First-principles data

* LaRhPdP2(100) (P4/nmm), film thickness 4.2 Å: TM (remark: doubtful: it includes the strain energy of another functional's geometry) surface formation energy 1.44 J/m2
* BiSbSSe2 (P2/m): r²SCAN+D3(BJ) average distance from Bi to its 6 nearest neighbors 2.896 Å, average distance from Sb to its 6 nearest neighbors 2.854 Å
* Heusler-type Mn3Si, substitutional Bi impurity at the Si site (Bi_Si), dopant: Bi, 12.5%: r2SCAN (remark: doubtful: the cells may be in different spin or electronic states, so their differences needn't come from the stated change) unit-cell edge length a 5.713 Å, average distance from the dopant site to its 8 nearest neighbors 2.597 Å, relative change in volume per atom 7.897 %
* Ba2Cu3O5(100) (Cmmm), film thickness 7.9 Å: LDA electronic density of states near the Fermi level (within about 0.2 eV) 0.803 states/eV per atom
* MnN2Cl2 (C2/m): rVV10 (remark: not the ground state) largest atomic spin magnetic moment 4.499 μB
* Sc3Ru2Co(010) (Cmmm), film thickness 19.9 Å: r2SCAN surface formation energy 2.12 J/m2
* BaAsP2 (P-1): PBEsol bulk modulus 45 GPa
* Pt3Ge (I4/mcm): r2SCAN theoretical bandgap 0.00 eV